## the reaction AlH* → Al* + H* on Pt(111)
harmonic transition-state theory on optB88-vdW//rev-vdW-DF2 results
remark: the same calculation in rev-vdW-DF2 missed its lab check on barriers; no saddle, as the path falls straight to the products
log10 of the rate constant of the forward reaction in s⁻¹ at 200 °C: 10.3
log10 of the rate constant of the forward reaction in s⁻¹ at 300 °C: 10.8
log10 of the rate constant of the forward reaction in s⁻¹ at 400 °C: 11.2
log10 of the reverse rate constant in s⁻¹ at 300 °C, per site at unit coverages: 11.5

## the reaction SiH2I* → SiH2* + I* on Si-terminated Mo5Si3(110)
harmonic transition-state theory on optB88-vdW//rev-vdW-DF2 results
remark: the same calculation in rev-vdW-DF2 missed its lab check on barriers
log10 of the rate constant of the forward reaction in s⁻¹ at 200 °C: 7.9
log10 of the rate constant of the forward reaction in s⁻¹ at 300 °C: 8.7
log10 of the rate constant of the forward reaction in s⁻¹ at 400 °C: 9.2
log10 of the reverse rate constant in s⁻¹ at 300 °C, per site at unit coverages: 4.1

## SiH$_{2}$OC(CH$_{3}$)(CHC(CH$_{3}$)(O))(a) → SiHOC(CH$_{3}$)(CHC(CH$_{3}$)(O))(a) + H(a) on rhodium(100)
harmonic transition-state theory on RPBE//rev-vdW-DF2 results
log10 of the rate constant of the forward reaction in s⁻¹ at 200 °C: 10.7
log10 of the rate constant of the forward reaction in s⁻¹ at 300 °C: 11.2
log10 of the rate constant of the forward reaction in s⁻¹ at 400 °C: 11.5
log10 of the reverse rate constant in s⁻¹ at 300 °C, per site at unit coverages: 2.9

## the reaction AlH(CH3)2I* → AlH(CH3)2* + I* on Al/Cu-terminated η2-CuAl(001) (axes b < c < a)
harmonic transition-state theory on rev-vdW-DF2 results
remark: this method missed its lab check on barriers
log10 of the rate constant of the forward reaction in s⁻¹ at 200 °C: 8.2
log10 of the rate constant of the forward reaction in s⁻¹ at 300 °C: 8.9
log10 of the rate constant of the forward reaction in s⁻¹ at 400 °C: 9.4
log10 of the reverse rate constant in s⁻¹ at 300 °C, per site at unit coverages: 7.7

## AlH(CH$_{3}$)$_{2}$(ads) → Al(CH$_{3}$)$_{2}$(ads) + H(ads) on acac-precovered (2.4 nm⁻²) Al/Ni-terminated NiAl(110), 1.64 nm² cell, acac: acetylacetonate
harmonic transition-state theory on r2SCAN+rVV10//rev-vdW-DF2 results
remark: the same calculation in rev-vdW-DF2 missed its lab check on clean surfaces' barriers; an adsorbed state may be short-lived
log10 of the rate constant of the forward reaction in s⁻¹ at 200 °C: 13.0
log10 of the rate constant of the forward reaction in s⁻¹ at 300 °C: 13.1
log10 of the rate constant of the forward reaction in s⁻¹ at 400 °C: 13.1

## Mo(acac)2* + O* → Mo(acac)* + CH$_{3}$C(O)$_{2}$CHC(CH$_{3}$)O* step on molybdenum (111), acac: acetylacetonate
harmonic transition-state theory on rev-vdW-DF2 results
remark: this method missed its lab check on barriers
log10 of the forward rate constant in s⁻¹ at 200 °C, per site at unit coverages: -3.1
log10 of the forward rate constant in s⁻¹ at 300 °C, per site at unit coverages: -0.3
log10 of the forward rate constant in s⁻¹ at 400 °C, per site at unit coverages: 1.7
log10 of the reverse rate constant in s⁻¹ at 300 °C, per site at unit coverages: 5.4

## surface reaction Hf(NH)Br$_{3}$_ads → HfNBr$_{3}$_ads + H_ads on HfN(100), Hf/N termination
harmonic transition-state theory on RPBE//rev-vdW-DF2 results
log10 of the rate constant of the forward reaction in s⁻¹ at 200 °C: -5.6
log10 of the rate constant of the forward reaction in s⁻¹ at 300 °C: -2.4
log10 of the rate constant of the forward reaction in s⁻¹ at 400 °C: -0.1
log10 of the reverse rate constant in s⁻¹ at 300 °C, per site at unit coverages: -1.1

## N$_{2}$_ad → 2 N_ad on Ir(100)
harmonic transition-state theory on optB88-vdW//rev-vdW-DF2 results
remark: the same calculation in rev-vdW-DF2 missed its lab check on barriers
log10 of the rate constant of the forward reaction in s⁻¹ at 200 °C: -0.7
log10 of the rate constant of the forward reaction in s⁻¹ at 300 °C: 1.4
log10 of the rate constant of the forward reaction in s⁻¹ at 400 °C: 2.9
log10 of the reverse rate constant in s⁻¹ at 300 °C, per site at unit coverages: 5.2
log10 of the reactive sticking probability at 300 °C: -8.3

## reaction Ru(PhEt)(chd)* + O* → Ru(cyclo[C(CH2CH2)CHCHCHCHCH])(chd)* + OH* on Ru(10-15), PhEt: ethylbenzene, chd: 1,3-cyclohexadiene
harmonic transition-state theory on optB88-vdW//rev-vdW-DF2 results
remark: the same calculation in rev-vdW-DF2 missed its lab check on barriers; a bond is so stretched that an adsorbate may be little more than its pieces; an adsorbate's ring lies on the surface, and has nearly left its metal
log10 of the forward rate constant in s⁻¹ at 200 °C, per site at unit coverages: -6.0
log10 of the forward rate constant in s⁻¹ at 300 °C, per site at unit coverages: -2.9
log10 of the forward rate constant in s⁻¹ at 400 °C, per site at unit coverages: -0.8

## reaction SiHCl3* → SiHCl2* + Cl* on Ni-terminated δ-Ni2Si(100) (axes b < a < c) precovered with 5.7 Cl per nm², 1.05 nm² cell
harmonic transition-state theory on RPBE//rev-vdW-DF2 results
remark: the barrier may be too high, as the path starts above the reactants' lowest state; the reactant is unbound in this method, so this means little
log10 of the rate constant of the forward reaction in s⁻¹ at 200 °C: 2.0
log10 of the rate constant of the forward reaction in s⁻¹ at 300 °C: 3.8
log10 of the rate constant of the forward reaction in s⁻¹ at 400 °C: 5.0

## the reaction CH3C(CH2)(CH3)N* → CH3C(CH2)CH3* + N* on Si-terminated Mo3Si(110) precovered with 14.8 N per nm², 1.35 nm² cell
harmonic transition-state theory on RPBE//rev-vdW-DF2 results
remark: the surface itself rearranges; the layer rearranges into a lower form than its reference; the layer has a lower arrangement that the search missed; counts from the reactant's rearranged layer; the top may be too high, as its layer is in a higher form than the reactant's; may include a further rebuilding of the surface; no saddle, and the path may rise further
log10 of the rate constant of the forward reaction in s⁻¹ at 200 °C: -1.5
log10 of the rate constant of the forward reaction in s⁻¹ at 300 °C: 1.2
log10 of the rate constant of the forward reaction in s⁻¹ at 400 °C: 3.1
log10 of the reverse rate constant in s⁻¹ at 300 °C, per site at unit coverages: 10.3

## the reaction Ti(C6H6)2* → Ti(C6H6)* + C6H6* on Si/Ti-terminated C54-TiSi2(131) (axes a < b < c)
harmonic transition-state theory on r2SCAN+rVV10//rev-vdW-DF2 results
remark: the same calculation in rev-vdW-DF2 missed its lab check on barriers; the saddle is mainly another motion than the bond's breaking
log10 of the rate constant of the forward reaction in s⁻¹ at 200 °C: 5.9
log10 of the rate constant of the forward reaction in s⁻¹ at 300 °C: 6.9
log10 of the rate constant of the forward reaction in s⁻¹ at 400 °C: 7.6
log10 of the reverse rate constant in s⁻¹ at 300 °C, per site at unit coverages: -9.7
log10 of the reactive sticking probability at 300 °C: 0.0